First-principles data

[HSE06] MgPd5Ag2 in I4/mmm (remark: without LO-TO splitting): highest phonon wavenumber at q = 0 (without LO–TO splitting) = 242 cm^-1
[vdW-DF3-opt1] La2PbI2 in R-3m, biaxially strained by +1% in the (001) plane: average electron effective mass = 0.34 m0